Calculations on monoclinic InAl$_3$AsSb$_3$ in Pm, No. 6 with PET-MAD-S 1.6 (machine-learned potential) yield an atomic volume of 29 Å³/atom.